- C6H4Ag2AsNO6 (P2_1): r²SCAN+rVV10 shifted to the HSE06 gap static refractive index n(0) 1.92, electronic dielectric constant 3.67, real part of the complex refractive index at 589 nm 2.01, birefringence in the long-wavelength limit 0.113, refractive-index anisotropy at 589 nm 0.117, direct absorption onset at α = 1 μm⁻¹ 2.50 eV
- InGaO3 (R-3): r²SCAN shifted to the HSE06 gap static refractive index n(0) 1.98, electronic dielectric constant 3.92, real part of the complex refractive index at 589 nm 2.02, birefringence in the long-wavelength limit 0.025, refractive-index anisotropy at 589 nm 0.024, V_d 30
- C18H10Cl2N2O2 (P-1): r²SCAN+rVV10 shifted to the HSE06 gap static refractive index n(0) 2.11, electronic dielectric constant 4.47, real part of the complex refractive index at 589 nm 2.74, birefringence in the long-wavelength limit 0.926, refractive-index anisotropy at 589 nm 2.259, direct absorption onset at α = 1 μm⁻¹ 1.82 eV
- LaVO4 (P4/nbm): r²SCAN shifted to the HSE06 gap static refractive index n(0) 2.15, electronic dielectric constant 4.61, real part of the complex refractive index at 589 nm 2.21, birefringence in the long-wavelength limit 0.104, refractive-index anisotropy at 589 nm 0.117, V_d 24
- C11H8BrN3O (P-1): r²SCAN+rVV10 shifted to the HSE06 gap static refractive index n(0) 1.88, electronic dielectric constant 3.54, real part of the complex refractive index at 589 nm 1.96, birefringence in the long-wavelength limit 0.600, refractive-index anisotropy at 589 nm 0.721, V_d 13
- K2(PF6)Br (C2/m): r²SCAN shifted to the HSE06 gap static refractive index n(0) 1.46, electronic dielectric constant 2.13, real part of the complex refractive index at 589 nm 1.47, birefringence in the long-wavelength limit 0.021, refractive-index anisotropy at 589 nm 0.024, V_d 55
- GaSiS3 (P-31m): r²SCAN+rVV10 shifted to the HSE06 gap static refractive index n(0) 2.65, electronic dielectric constant 7.03, real part of the complex refractive index at 589 nm 2.88, birefringence in the long-wavelength limit 0.333, refractive-index anisotropy at 589 nm 0.463, direct absorption onset at α = 1 μm⁻¹ 2.65 eV
- SrTeSe2 (P1): r²SCAN+rVV10 shifted to the HSE06 gap static refractive index n(0) 3.50, electronic dielectric constant 12.3, real part of the complex refractive index at 589 nm 3.26, birefringence in the long-wavelength limit 1.395, refractive-index anisotropy at 589 nm 2.126, direct absorption onset at α = 1 μm⁻¹ 1.20 eV